Computed values

Calculations on Ti2Nb4Ni9 (Cm) with PBEsol yield an atomic volume of 13 Å3/atom.